- OH-terminated m-HfO2(001) (7.6 bridging OH nm⁻²), Hf atom (bonded to 4 Cl, and to 3 O of the surface) of intact adsorbed HfCl4, θ = 0.95 nm⁻²: r2SCAN ΔSCF on r2SCAN+rVV10 geometries (remark: not checked against measurements; partly dissociated, with a bond stretched by over 18%; less sure for a transition metal in a compound) core-level Hf 4f7/2 binding-energy shift (relative to Hf bonded to 4 Cl in gaseous HfCl4) -2.30 eV, initial-state part of the Hf 4f7/2 shift (relative to Hf bonded to 4 Cl in gaseous HfCl4) -1.07 eV, final-state (screening) part of the Hf 4f7/2 shift (relative to Hf bonded to 4 Cl in gaseous HfCl4) -1.23 eV
- wurtzite ZnO [P63mc], S on O's site next to a vacancy of O, in the lowest form on its migration path: hybrid DFT (HSE06) (remark: a rival form or path lies close; not checked against measurements) relaxation volume (charge +2, Fermi level at the valence band top) 25.9 Å³, relaxation volume (charge +2, Fermi level at the conduction band bottom) 31.1 Å³
- palladium impurity at the CSL Σ7 (21-30)[0001] symmetric tilt boundary in close-packed hexagonal ruthenium, 0.61 nm² per solute atom: DFT (PBEsol) (remark: the same calculation in r2SCAN missed its lab check) segregation energy from a substitutional site in bulk Ru (negative if bound) (most stable site) -0.76 eV
- low quartz (silica), Al–N defect pair (Al_Si–N_O), lowest formation energy configuration for each q: DD-r2SCAN (remark: the pair may not be bound; not checked against measurements) relaxation volume (charge -1, Fermi level at the valence band top) 12.6 Å³, relaxation volume (charge -1, Fermi level at the conduction band bottom) -8.1 Å³
- amorphous In-Ga mixed oxide with a molar In-to-Ga ratio of 2:1, O atom (bonded to 2 In and 1 Ga; 2.50 Å from the defect) at an O vacancy holding one H (charge -1; as H on metal; the missing O was bonded to 2 In and 1 Ga; nearest metals Ga at 1.9 Å, In at 2.1 Å, In at 2.3 Å, In at 3.2 Å and Ga at 3.3 Å): LAK on r2SCAN geometries (remark: such values missed their lab check; a learned potential made the glass; metals trap two of the electrons, and in HSE06 such forms are almost never as stable as charge +1; the sign means little, as η is near 1) quadrupole coupling C_Q of ¹⁷O 3.05 MHz
- the reaction Co(acac)2* → Co(CH3C(O)CHC(CH2)O)(acac)* + H* on Si-terminated CoSi2(111) precovered with 2.7 N(CH3)2 per nm², 1.49 nm² cell, acac: acetylacetonate: rev-vdW-DF2 C-H distance in the transition state (breaking bond) 1.61 Å, magnitude of the transition state's imaginary frequency (rigid slab) 1017 cm-1, net Bader charge on the adsorbate in the transition state -1.07 e, zero-point correction to the forward barrier -0.16 eV
- reaction Hf(N(CH3)2)3Cp(NH)* + H* → Hf(N(CH3)2)2Cp(NH)* + HN(CH3)2* on Hf/N-terminated HfN(100): optB88-vdW//rev-vdW-DF2 (remark: the same calculation in rev-vdW-DF2 missed its lab check; a much lower path may exist; only an estimate, as no saddle converged) activation barrier from the separately adsorbed reactants 1.98 eV
- gaseous Hf(NH2), name: amidohafnium: G0W0@ωB97X-D3(BJ)//ωB97X-D3(BJ) (remark: not checked against measurements) binding energy of occupied level 7 (counted from the highest, with levels of like energy grouped) 25.9 eV, binding energy of occupied level 8 (counted from the highest, with levels of like energy grouped) 39.9 eV
- O-site vacancy in a low-density amorphous InGaZnO4 model (5.53 g/cm³), 168-atom model no. 3: HSE06 + transition-state theory with r2SCAN prefactors (remark: a learned potential made the glass; not checked against measurements; corrected for the glass's own relaxation) log10 of the diffusivity's Arrhenius prefactor in cm²/s (charge +2, 100 to 400 °C) -1.6
- β-gallium oxide, Mg–S defect pair (Mg_Ga–S_O), q = +3, sites: O (3 Ga at 1.84–1.94 Å) and Ga (6 O at 1.94–2.07 Å): DFT (r2SCAN) Bader charge of Ga (one atom 2.9 Å from the defect's centre) 1.81 e, Bader charge of O (mean over 2 atoms 3.1 Å from the defect's centre) -1.29 e, Bader charge of Ga (one atom 3.1 Å from the defect's centre) 1.90 e, Bader charge of O (one atom 3.3 Å from the defect's centre, the lower in value of 2 sorts there) -1.36 e, Bader charge of O (one atom 3.3 Å from the defect's centre, the higher in value of 2 sorts there) -1.29 e, Bader charge of Ga (one atom 3.3 Å from the defect's centre) 1.92 e
- single Fe adatom at an A step (with a square microfacet) of Cu(111): DFT (PBEsol) (remark: the same calculation in r2SCAN+rVV10 missed its lab check on metal adatoms) adsorption energy at the step's foot, from the free atom (negative if bound) -4.090 eV
- hydroxylated cubic bixbyite In2O3(111) with 3.4 bridging OH groups per nm², reaction O-H* + Ti(NMe2)4 → O-Ti(NMe2)3* + HNMe2 (first ligand exchange), 1.78 nm² surface cell: r2SCAN+rVV10 (remark: other bonds change too) Bader charge of the reacting H atom at the transition state 0.57 e, Bader charge of the reacting Ti atom at the transition state 2.13 e, Bader charge of the reacting N atom at the transition state -1.21 e
- polar orthorhombic (Pca21) ZrO2 with In on 6.25% of the cation sites and compensating vacancies on 1.56% of the O sites, (001) film at +2% biaxial strain, one quasi-random Zr30In2O63 cell, lowest unconstrained path found for polarization reversal in 32 formula units: r2SCAN+rVV10 (remark: not checked against measurements; the path passes a structure below both polar states; the saddle is unconfirmed) switching barrier 12.9 meV per formula unit
- Ge(100)-(2×1), with one OH and one H on each dimer, and every OH on the same side of the row, N atom (in C6H18N3Zr; bonded to 2 C and Zr; one of 3 alike) of the adsorbed product of the step O-H* + Zr(NMe2)4 → O-Zr(NMe2)3* + HNMe2, coverage 0.78 per nm²: PBEsol ΔSCF on r2SCAN+rVV10 geometries (remark: not checked against measurements; the product may have lower forms) core-level N 1s binding-energy shift (relative to N bonded to 2 C and Zr in gaseous Zr(NMe2)4) -0.30 eV
- amorphous In-Zn mixed oxide with a molar In-to-Zn ratio of 2:1, H atom (of a hydroxyl; nearest O at 0.976 and 1.93 Å; its O has Zn at 2.00 Å (which has 4 O), Zn at 2.08 Å (5 O), In at 2.30 Å (6 O)) at interstitial H (charge -1; as a hydroxyl; nearest metals Zn at 2.4 Å, Zn at 2.5 Å, In at 2.7 Å, In at 2.8 Å and In at 3.0 Å): DFT (r2SCAN) (remark: such values missed their lab check, which had only other elements; a learned potential made the glass; metals trap two of the electrons, and in HSE06 such forms are almost never as stable as charge +1; includes a lasting rearrangement of the glass) quadrupole coupling C_Q of ²H 0.259 MHz, field-gradient asymmetry η 0.03
- amorphous In-Ga-Zn-O (In:Ga:Zn = 3:1:1), O atom (bonded to 1 In and 2 Ga; 2.43 Å from the defect) at an O vacancy (charge +2; the missing O was bonded to 1 In, 1 Ga and 1 Zn; nearest metals In at 2.1 Å, Ga at 2.1 Å, Zn at 2.4 Å, In at 3.2 Å and Ga at 3.3 Å): DFT (r2SCAN) (remark: not checked against measurements; a learned potential made the glass; without the cell's charged background, about 0.2 eV higher per unit of positive charge; with the core hole its sign may differ) initial-state O 1s binding-energy shift (relative to its element's mean in the defect-free film) 0.56 eV, initial-state O 1s binding-energy shift (relative to the same atom without the defect) 0.20 eV
- (100) face of silicon, 2×1 reconstructed and covered with one hydrogen per dimer atom, after 3.4 hydrogen atoms per square nanometer are swapped for iodine, recoil ejection of SiI from the surface, kick along the outward normal to the group SiI as a whole, which has 3 Si-Si bonds to the surface and whose Si lies 2.27 Å below the highest atom, 1.18 nm² cell at 0 K, one trajectory after a recoil of 31.27 eV, the departing fragment being the kicked atoms with any ligands that hung on them, less any that have broken away: r2SCAN molecular dynamics rise of the departing fragment (at 62.62 fs) 3.55 Å, rise of the departing fragment (at 72.15 fs) 4.04 Å, rise of the departing fragment (at 140.83 fs) 4.54 Å
- bare tetragonal SrTiO3(001), SrO-ended, ordered monolayer of the alcohol C10H5F17O (R-OH → RO* + H*, R = 1H,1H,2H,2H-perfluorodecyl, H* on a surface anion), 2.2 molecules per nm², 2 per cell: optB88-vdW on rev-vdW-DF2 geometries (remark: not checked against measurements) reaction energy per molecule (from the uncoated surface and the gas, negative if favourable) -2.64 eV
- hafnium silicate [I41/amd, No. 141], Ni at the Hf position (Ni_Hf), lowest formation energy configuration for each q: DD-r2SCAN (remark: not checked against measurements) relaxation volume (charge -2, Fermi level at the valence band top) 2.3 Å³, relaxation volume (charge -2, Fermi level at the conduction band bottom) -5.5 Å³
- a single Ru adatom at a B step (with a triangular microfacet) of Re(0001): RPBE (remark: the same calculation in r2SCAN+rVV10 missed its lab check on metal adatoms) adsorption energy at the step's foot, from the free atom (negative if bound) -5.791 eV
- an O vacancy with 2 N in place of 2 O beside it near the interface of amorphous ZrO2 on amorphous Al2O3, 0.1 Å into the amorphous Al2O3 from interface 1: TASK (remark: one site in one model; a metastable level in HSE06; the defect moves or rebonds away from this site; includes a wider rearrangement of the stack; the same calculation in HSE06 missed its lab check) transition level above valence band of amorphous ZrO2 (+1/0) 1.67 eV, transition level above valence band of amorphous ZrO2 (0/-1) 4.02 eV, transition level above valence band of amorphous ZrO2 (-1/-2) 3.96 eV
- CH2 adsorbed on Ir(111) precovered with 1.9 hfac per nm², 1.61 nm² cell, hfac: hexafluoroacetylacetonate: rev-vdW-DF2 (remark: this method missed its lab check on clean surfaces) formation energy (against CH4(g) and H2(g)) 0.65 eV
- amorphous In-Ga-Zn oxide (In:Ga:Zn = 3:1:2), In atom (with a share of the trapped electrons; neighbours O at 2.17, 2.18, 2.19 and 2.20 Å; H at 2.41 Å; nearest metal Ga at 2.71 Å; 2.07 Å from the defect) at an O vacancy with one H 2.3 Å away (charge -1; as H on metal; the missing O was bonded to 3 In and 1 Ga; the metals nearest to the vacant site are Ga at 1.8 Å, In at 2.1 Å, In at 2.3 Å, In at 2.7 Å and Zn at 3.0 Å): LAK on r2SCAN geometries (remark: such values missed their lab check, which had only other elements; a learned potential made the glass; the structure isn't a minimum in HSE06; it may ionize in a larger cell; metals trap two of the electrons, and in HSE06 such forms are almost never as stable as charge +1) quadrupole coupling C_Q of ¹¹⁵In 215 MHz, field-gradient asymmetry η 0.78
- β-Si3N4(0001) (OH: 6.0 nm⁻², NH: 6.0 nm⁻²), band of the bend of OH bonded to Si (2 modes per cell) at the reacting site before the step O-H* + SiMe3(NMe2) → O-SiMe3* + HNMe2, cell area 1.5 nm²: DFT (PBEsol) (remark: not checked against measurements) infrared intensity (per cell, field normal to the surface) 53 km/mol
- amorphous In-Ga mixed oxide with a molar In-to-Ga ratio of 1:5, Ga atom (with a share of the trapped electrons; neighbours O at 1.89, 1.90 and 1.93 Å; nearest metal Ga at 2.56 Å; 1.77 Å from the defect) at an O vacancy (charge 0; the missing O was bonded to 3 Ga; nearest metals Ga at 1.5 Å, Ga at 1.8 Å, Ga at 2.4 Å, Ga at 2.9 Å and In at 3.6 Å): r2SCAN ΔSCF (remark: not checked against measurements; a learned potential made the glass) core-level Ga 2p binding-energy shift (relative to its element's mean in the defect-free film) -0.66 eV
- solid Mg(C9H15BN)2 (C9H15BN has SMILES CC1=CB(N(C)C)C=C(C)[CH-]1), molecular crystal, sp. gr. P21/c, Z(primitive) = 2: r2SCAN+rVV10//rev-vdW-DF2 (remark: the same calculation in rev-vdW-DF2 missed its lab check on differences between like compounds) static sublimation energy (no vibrations) 135.4 kJ/mol, sublimation enthalpy at 298 K 130.5 kJ/mol
- the aqueous conversion of [Ru(C10H12N2O8)(OH)]²⁻ (octahedral, doublet, ligand bound by 2 amine N and 3 carboxyl O) to [Ru(C10H12N2O8)(OH)(H2O)]²⁻ (octahedral, doublet, ligand bound by 2 amine N and 2 carboxyl O), balanced by liquid water; ligand, in any protonation state: ethylenediaminetetraacetate: ωB97M-V/SMD//B3LYP-D4 with 12 explicit outer waters and a learned potential's vibrations (remark: not checked against measurements; unsure by about 10 kJ/mol) standard Gibbs energy change at 25 °C 4.0 kJ/mol
- amorphous In-Zn mixed oxide with a molar In-to-Zn ratio of 1:1, hydroxyl's O at interstitial H (charge +1): LAK ΔSCF on r2SCAN geometries (remark: a learned potential made the glass; without the cell's charged background, about 0.2 eV higher per unit of positive charge; some sites aren't minima in HSE06; some sites include a lasting rearrangement of the glass) core-level O 1s binding-energy shift (relative to its element's mean in the defect-free film, mean over the 4 sites where it's bonded to 3 Zn) 1.50 eV
- pristine hexagonal La2O3(0001), Cl atom (bonded to Hf) of intact adsorbed HfCl4, θ = 0.83 nm⁻²: r2SCAN ΔSCF on r2SCAN+rVV10 geometries (remark: its lab check passed, but had no case like this; a little less sure, as it converged slowly) core-level Cl 2p3/2 binding energy (from the vacuum level of the adsorbate-free surface, calibrated to one measured line) 203.32 eV
- amorphous Si2N2O slab with 1.7 NH2/nm², 3.4 OH/nm² and 3.4 NH/nm² on its surface, F atom (bonded to Hf; accepting an H bond from O; one of 2 alike) of intact adsorbed HfF4, θ = 0.85 nm⁻²: HSE06 ΔSCF on r2SCAN+rVV10 geometries (remark: its lab check passed, but had no case like this; one small patch, and a learned potential made the glass; the surface is metastable, as it has a lower form) core-level F 1s binding energy (from the vacuum level of the adsorbate-free surface, calibrated to one measured line) 689.78 eV
- amorphous Ga-Zn mixed oxide with a molar Ga-to-Zn ratio of 1:5, O atom (of a hydroxyl; neighbours Zn at 1.92 Å (which has 4 O), Zn at 2.08 Å (5 O), Zn at 2.09 Å (4 O); H at 1.003 Å; 1.0 Å from the defect) at interstitial H (charge +1; as a hydroxyl; nearest metals Zn at 2.5 Å, Zn at 2.6 Å, Zn at 2.6 Å, Zn at 2.7 Å and Zn at 2.7 Å): LAK ΔSCF on r2SCAN geometries (remark: a learned potential made the glass; includes a lasting rearrangement of the glass; without the cell's charged background, about 0.2 eV higher per unit of positive charge) core-level O 1s binding-energy shift (relative to its element's mean in the defect-free film) 1.53 eV
- the reaction Ta(CH3O)5(NH2)* → Ta(CH3O)4(NH2)* + CH3O* on N-terminated ε-TaN(10-11): r2SCAN+rVV10//rev-vdW-DF2 (remark: this method puts whole depositions too far uphill; a bond is so stretched that an adsorbate may be little more than its pieces) reaction energy (each species adsorbed separately) -2.07 eV